ωB97M-V//ωB97X-D3(BJ) predicts that gaseous SnH(iPr) (name: hydrido(isopropyl)tin) (remark: not checked against measurements) has an adiabatic ionisation energy of 7.59 eV. DFT (r2SCAN) predicts that the 11 O atoms (those within 4 Å of the defect) at interstitial H (charge -1; as H on metal; nearest metals In at 1.8 Å, In at 2.1 Å, Ga at 3.3 Å, Zn at 3.4 Å and In at 3.6 Å) in non-crystalline In–Ga–Zn oxide with [In]:[Ga]:[Zn] = 2:2:1 (remark: not checked against measurements; a learned potential made the glass; usually not the lowest form at this charge; without the cell's charged background, about 0.2 eV higher per unit of positive charge) has a mean initial-state O 1s core-level shift (CLS) in binding energy vs. the same atoms without the defect of -0.23 eV.